DFT results

Within r²SCAN+rVV10, Mn replacing Ga (Mn_Ga) in hexagonal YGaO3 (P63cm, hexagonal) (1 in every 6 substituted) is found to have a net spin magnetisation per cell of 4 μ_B and a maximum site-projected spin moment of 3.368 μ_B.
Within HSE, a (100)-oriented Ba2CuGe2O7 surface (P-421m, tetragonal) (4.2 Å thick) is found to have an E_surf of 0.78 J/m².
P replacing Se (P_Se) (site 2 of 2) in ordered PbS0.125Se0.75Te0.125 (Cmmm, orthorhombic) (1 in every 12 substituted) was studied in r²SCAN, where its ΔE_sub equals 2.00 eV.
Within GGA-PBEsol, NiCuAl3 (R3m, rhombohedral) is found to have an elastic stiffness constant C33 of 285.5 GPa, an elastic stiffness constant C44 of 64.08 GPa, a νH of 0.294, a longitudinal sound speed in the polycrystalline material of 6.291 km/s, a S-wave velocity of the polycrystalline material of 3.396 km/s and a Debye temperature derived from elastic moduli of 475.0 K.
Within vdW-DF3-opt2, a neutral H interstitial in Ga6NAs4Sb (Cm) (36-atom cell) is found to have an electronic DOS in a window of about ±0.4 eV centered on the Fermi energy of 0.095 states/eV per atom.
ZrIrP (P-62m, hexagonal) was studied in GGA-PBEsol, where its B0 equals 233 GPa.
A neutral Pu monovacancy (V_Pu) in plutonium(III) chloride (P63/m, hexagonal) (in the plutonium-rich limit, using a cell of 24 atoms) was studied in MACE-MPA-0 (machine-learned potential), where its defect formation energy equals 6.87 eV.
a (0001)-oriented dibismuth triselenide surface (R-3c, rhombohedral) (9.7 Å thick) was studied in HSEsol (remark: doubtful: it includes the strain energy of another functional's geometry), where its E_surf equals 0.35 J/m².
Within PBEsol+DMFT, WCoGe2Si2 (P4/mmm, tetragonal) is found to have a largest screened d-shell local moment in the paramagnetic phase of 0.104 μ_B and a maximum instantaneous local moment of a d shell of 1.361 μ_B.
Ge replacing Si (Ge_Si) (site 2 of 2) in Hf3Si3N8 (C2, monoclinic) (1 in every 6 substituted) was studied in r²SCAN, where its theoretical largest energy gap near the Fermi level equals 2.240 eV and its theoretical energy gap between occupied and unoccupied states equals 2.240 eV.
Within DFT-LDA, a neutral C monovacancy (V_C) in Hf8C2N3 (C2/m, monoclinic) (cell size N_atoms = 26) is found to have an electronic DOS in a window of about ±0.4 eV centered on the Fermi energy of 0.489 states/eV per atom.
a (110)-oriented CrFe2Al surface (P4/mmm, tetragonal) (5.9 Å thick) was studied in r²SCAN (remark: doubtful: the run may have ended in a false, metastable or unconverged electronic or spin state), where its work function Φ equals 4.29 eV.